Calculated properties

Crystal  Symmetry  Theory  Calculated least direct gap [eV]
CaMgZr2N4  I-4m2  HSE06  1.21
monoclinic Cu2SnS3  -  HSE06  0.58
MgInCl3  Pnma  r²SCAN+rVV10  2.28
SbTeCl  Pmn21  HSE06  0.80